Computed values

Au<sub>2</sub>K<sub>2</sub>Te<sub>4</sub>Zr [No. 21]; SevenNet-l3i5 (machine-learned potential); highest zone-centre vibration of the computed cell: 206.8 cm⁻¹
SnSeTe [C2/m], (110) surface, 3.8 Å film; HSE06; calculated band gap: 1.8 eV